Simulation summary

PBE predicts that Cd3S2Se (space group P3m1, #156) has an a-axis length of 4.259 Å and a unit-cell parameter c of 10.45 Å. r2SCAN predicts that O substituting for N (next to 4 Ta and 2 W) in Ta3VW2N6 (space group Pmm2) (8.33% O) has an a-axis length of 2.899 Å, a b-axis lattice constant of 8.556 Å, a unit-cell parameter c of 4.997 Å, a mean distance between the dopant and its 6 nearest neighbours of 2.248 Å and a ΔV_atom/V_atom of 0.410 %. LDA gives a substitutional tin impurity at the antimony site in Al2SbBi (space group R3m, #160) (1-in-7 replacement) an a-axis length of 4.364 Å, a unit-cell parameter c of 21.59 Å, a mean distance between the dopant and its 4 nearest neighbours of 2.617 Å and a ΔV_atom/V_atom of 0.114 %. PBE predicts that a substitutional bismuth impurity at the tellurium site (site 2 of 5) in Mg6SeTe5 (space group P3m1, #156) (dopant: Bi, 5%) has an a-axis length of 4.540 Å, a unit-cell parameter c of 22.36 Å, a mean distance between the dopant and its 4 nearest neighbours of 2.886 Å and a ΔV_atom/V_atom of 0.397 %.